First-principles data

transition-state theory on r2SCAN+rVV10 predicts that the etch step (*O)(*Si)(*SiH)SiF + HF(g) → (*O)(*Si)SiF2 + *SiH2 (HF breaking the Si-Si dimer bond; O inserted in one of its back bonds) on Si(100)-(2×1) slab fully H-capped at the dimers, one H per dimer atom (1.18 nm² slab cell) (remark: this method missed its lab check on barriers) has a log10 of the rate in s⁻¹ at which a free site reacts over the barrier with the gas at 1 Torr, 25 °C of -14.6, a log10 of the rate in s⁻¹ at which a free site reacts over the barrier with the gas at 1 Torr, 250 °C of -7.0, a log10 of the rate in s⁻¹ at which a free site reacts over the barrier with the gas at 1 Torr, 600 °C of -2.8, a log10(k/s⁻¹) from the adsorbed state at 25 °C of -10.9, a log10(k/s⁻¹) from the adsorbed state at 250 °C of -1.0 and a log10(k/s⁻¹) from the adsorbed state at 600 °C of 4.3.
transition-state theory on HSE06-D3(BJ)//r2SCAN+rVV10 with a ωB97M-V cluster correction gives the etch step (*O)2Si(OH)2 + HF(g) → (*O)SiF(OH)2 + *OH (HF breaking the Si-O back bond; once the site has reacted with 1 H2O) on single-silanol-terminated (101) surface of α-cristobalite SiO$_2$ with a hydroxyl density of 4.9 nm⁻² (A$_{cell}$ = 1.63 nm²) (remark: r2SCAN+rVV10 missed its lab check on barriers) a log base 10 of the number of barrier crossings per second per open site from the gas at 25 °C and 1 Torr of -12.3, a log base 10 of the number of barrier crossings per second per open site from the gas at 250 °C and 1 Torr of -6.4, a log base 10 of the number of barrier crossings per second per open site from the gas at 600 °C and 1 Torr of -3.2, a log10(k/s⁻¹) for barrier crossing from the adsorbed state at 25 °C of -11.4, a log10(k/s⁻¹) for barrier crossing from the adsorbed state at 250 °C of -1.5 and a log10(k/s⁻¹) for barrier crossing from the adsorbed state at 600 °C of 3.7.
transition-state theory on RPBE//r2SCAN+rVV10 gives the reaction SiH3CH3(g) + H* → SiH2CH3* + H2(g) (exchange with a surface group; the two bonds swap partners) at a surface Ge atom next to Si on hydrogen-terminated Si(001)-2×1 surface (A$_{cell}$ = 2.36 nm²) (remark: not checked against measurements) a decadic logarithm of the rate of passage over the barrier (s⁻¹ per empty site) starting from gas at 1 Torr and 400 °C of -13.3, a decadic logarithm of the rate of passage over the barrier (s⁻¹ per empty site) starting from gas at 1 Torr and 600 °C of -9.4, a decadic logarithm of the rate of passage over the barrier (s⁻¹ per empty site) starting from gas at 1 Torr and 800 °C of -6.9 and a decadic logarithm of the rate of passage over the barrier (s⁻¹ per empty site) starting from gas at 1 Torr and 1000 °C of -5.1.
transition-state theory on r2SCAN+rVV10 predicts that the reaction N-H* + SiH3(NSi2H6) → N-SiH3* + disilazane (first ligand exchange) on β-Si$_3$N$_4$(0001) surface with 6.0 NH$_2$/nm² and 6.0 NH/nm² (in-plane supercell area 1.50 nm²) (remark: this method missed its lab check on barriers; a higher saddle may lie on the way; a lower path may exist) has a decadic logarithm of the rate per available site in 1/s, from the gas phase over the barrier, at 1 Torr and 100 °C of -7.7, a decadic logarithm of the rate per available site in 1/s, from the gas phase over the barrier, at 1 Torr and 200 °C of -6.2, a decadic logarithm of the rate per available site in 1/s, from the gas phase over the barrier, at 1 Torr and 300 °C of -5.2, a decadic logarithm of the rate per available site in 1/s, from the gas phase over the barrier, at 1 Torr and 400 °C of -4.5, a log10(k/s⁻¹) from the adsorbed state at 100 °C of -1.3 and a log10(k/s⁻¹) from the adsorbed state at 200 °C of 1.4.